{"compound": "NiAs-type TiSe", "method": "HISS", "remark": "doubtful: the run may have ended in a false, metastable or unconverged electronic or spin state", "frequency of the lowest Γ-point optical mode (negative values denote imaginary frequencies) [1/cm]": 175.1}
{"compound": "A15 AuV₃", "system": "biaxial ε∥ = -1.6%, (110) plane", "method": "DFT-HSE06", "frequency of the lowest Γ-point optical mode (negative values denote imaginary frequencies) [1/cm]": 89.52}
{"compound": "Ti-Mo-Zn compound Ti₂MoZn", "space_group": "Fm3̄m", "method": "PET-OMat-S (machine-learned potential)", "frequency of the lowest Γ-point optical mode (negative values denote imaginary frequencies) [1/cm]": 160.0}
{"compound": "AgLaOS", "space_group": "P4/nmm", "method": "DFT-r2SCAN", "G_Hill [GPa]": 38.31, "VRH Young's modulus [GPa]": 99.07, "C11 [GPa]": 158.8, "C12 [GPa]": 55.07, "C13 [GPa]": 53.75}
{"compound": "WP4", "space_group": "C2/c", "method": "DFT-PBEsol", "remark": "doubtful", "λ": 0.108, "electronic mean free path ℓ at 300 K [nm]": 28.36}
{"compound": "cobalt molybdenum nitride CoMoN₂", "space_group": "P6₃mc", "method": "DFT-PBEsol", "C13 [GPa]": 158.9, "C33 [GPa]": 777.6, "C44 [GPa]": 63.07, "largest atomic spin magnetic moment [Bohr magnetons]": 0.730, "Poisson's ratio (Voigt–Reuss–Hill average)": 0.322, "polycrystalline P-wave velocity [km/s]": 7.664}
{"compound": "Cd₂GeSiP₄", "space_group": "I4̄", "method": "DFT-HSE06", "computed Eg [eV]": 2.08}
{"compound": "HfTa3Nb2Au2", "space_group": "I4mm", "method": "DFT-r2SCAN", "ΔHf [eV per atom]": -0.12}